Formula & Symmetry & Case & Functional & Result \\
\hline
ordered Sn$_{1.5}$Ge$_{1.5}$C & R3m & - & r2SCAN & DOS within ~0.2 eV of E$_F$ 0.309 states/eV per atom \\
SbGa$_3$P$_3$As & R3m & - & OFR2 & formation enthalpy -0.18 eV/atom \\
BeZnS$_2$ (beryllium zinc sulfide) & P$\bar{4}$m2 & ε$_{biax}$ = +3% in the (001) plane & PET-OMat-S (machine-learned potential) & strain energy 10.93 meV per atom; half-trace of the in-plane stress tensor (compression negative) 3.293 GPa \\
MgSnO$_3$ (magnesium tin oxide) & R32 & - & MS0 & mean atomic volume 11.3 Å³ per atom \\
Mg-Ni-Cu compound Mg$_2$NiCu & P4/mmm & - & PET-OMat-S (machine-learned potential) & shear modulus (VRH average) 31.59 GPa; E$_{VRH}$ 83.50 GPa; c$_{11}$ 93.61 GPa; c$_{12}$ 71.21 GPa; c$_{13}$ 70.73 GPa; c$_{33}$ 90.13 GPa \\
Mg2STe & I-42d & - & HSE06 & theoretical energy gap 3.35 eV \\
Cu$_2$CdZrS$_2$Se$_2$ & Fmm2 & - & PBEsol & lowest optical phonon frequency at Γ (imaginary shown as negative) 45.66 cm-1 \\
InGa$_3$As$_2$Sb$_2$ & R3m & ε$_{biax}$ = -3% in the (11$\bar{2}$0) plane & PBEsol & mean atomic volume 26.0 Å³ per atom \\